Computed values

| compound | system | functional | remark | result |
|---|---|---|---|---|
| the reaction iPr-dad* → CH3CH(CH3)NCHCNCH(CH3)CH3* + H* on Si-terminated CoSi2(111) | iPr-dad: 1,4-diisopropyl-1,4-diazabutadiene | r2SCAN+rVV10//rev-vdW-DF2 | not checked against measurements | energy of reaction with all species adsorbed separately -0.17 eV |
| bare Ru(0001) surface | reaction Ni(CO)4 → Ni(CO)3* + CO* (dissociative adsorption), A = 1.01 nm² per surface cell | r2SCAN+rVV10 | not checked against measurements | energy change from the separated reactants to the product, at the best site located -4.58 eV |
| surface reaction Si3H8* → SiH3SiH2SiH2* + H* on the Ni-terminated δ-Ni2Si(100) surface (axes b < a < c) | - | optB88-vdW//rev-vdW-DF2 | not checked against measurements; an adsorbate has partly split | energy of reaction with all species adsorbed separately -0.48 eV |
| the reaction SiHOCH(CH3)2* → SiOCH(CH3)2* + H* on Si-terminated C49-TiSi2(021) (axes a < c < b) | - | optB88-vdW//rev-vdW-DF2 | not checked against measurements; the surface itself rearranges | energy of reaction with all species adsorbed separately -0.42 eV |